- CoHf3S6 [R-3]: r2SCAN spontaneous magnetization 0.11 T, spin polarization at E_F -13 %
- Li5PS4Cl2 [Amm2]: HSE06 computed E_gap 3.87 eV
- beta′-TaRu: r2SCAN ε′(633 nm) 6.9, optical dielectric constant (imaginary part, 633 nm) 20
- Ba3Rh2IrO9 [R-3m, rhombohedral]: r2SCAN site-projected magnetic moment of Rh 0.15 μ_B, site-projected magnetic moment of Ir 0.13 μ_B